Calculated properties

[LAK] Lu5Si3 in P63/mcm, cell and coordinates from the r²SCAN meta-GGA: Sharvin conductance per unit area through the (0001) plane = 0.227 ×10¹⁵ S/m², Sharvin conductance per unit area through the (10-10) plane = 0.195 ×10¹⁵ S/m², Sharvin conductance per unit area through the (11-20) plane = 0.196 ×10¹⁵ S/m², Sharvin conductance per unit area through the (10-11) plane = 0.220 ×10¹⁵ S/m²
[RPBE] V3B4 in Immm (remark: not checked against measurements): Sharvin conductance per unit area through the (001) plane = 0.723 ×10¹⁵ S/m², Sharvin conductance per unit area through the (100) plane = 0.895 ×10¹⁵ S/m², Sharvin conductance per unit area through the (010) plane = 0.784 ×10¹⁵ S/m², Sharvin conductance per unit area through the (110) plane = 0.802 ×10¹⁵ S/m², Sharvin conductance per unit area through the (101) plane = 0.888 ×10¹⁵ S/m², Sharvin conductance per unit area through the (011) plane = 0.781 ×10¹⁵ S/m²